Q: What does rev-vdW-DF2 give for the band of the bend of OH bonded to Si (the highest in wavenumber of 3 such; one mode per cell) at the reacting site after the step O-H* + SiPh(OMe)3 → O-SiPh(OMe)2* + MeOH on Q³ α-cristobalite SiO2(101) surface (4.9 SiOH nm⁻²) (1.6 nm² supercell) (remark: not checked against measurements; the product may have lower forms)?
A: The infrared intensity (per cell, field normal to the surface) is 8.8 km/mol.